DFT results

Within r2SCAN meta-GGA, KLuS$_{2}$ (#194) is found to have a volumetric mass density of 4.61 g cm⁻³, an E$_{compound}$ − E$_{competing}$ phases of 45 meV per atom and a crystal binding energy relative to isolated atoms of 4.87 eV per atom.